tetragonal F2 Na1 Rb1 (P4/nmm) was studied in r2SCAN meta-GGA, where its mean net atomic charge of Rb from Bader analysis equals 0.89 e, its mean net atomic charge of Na from Bader analysis equals 0.88 e and its mean net atomic charge of F from Bader analysis equals -0.89 e.
Within r2SCAN meta-GGA, orthorhombic ZnB4O7 (zinc tetraborate) (Cmcm) is found to have a mean net atomic charge of Zn from Bader analysis of 1.44 e, a mean net atomic charge of B from Bader analysis of 2.44 e and a mean net atomic charge of O from Bader analysis of -1.60 e.